At the DFT-PBEsol level, the band of the antisymmetric C-H stretch of CH3 bonded to Si (4 modes per cell) at the reacting site after the step O-H* + SiMe3(NEt2) → O-SiMe2(NEt2)* + CH4 on amorphous SiO2 with 4.1 OH per nm² (1.5 nm² cell) (remark: not checked against measurements; one small patch, and a learned potential made the glass; the product may have lower forms; rough, from few k-points) shows an IR intensity per cell summed over both in-plane directions of 100 km/mol.
At the DFT-r2SCAN level, Ba on Hf's site next to a vacancy of O in monoclinic HfO2 [P21/c] (on the O site with 3 Hf neighbours at a mean 2.08 Å, net spin 0 μB at charge 0 and 1 μB at charge -1) (remark: the host also self-traps holes; such barriers missed their lab check, and real ones can be far lower) shows a classical hole capture barrier at charge -1 from the configuration coordinate diagram of 1.97 eV.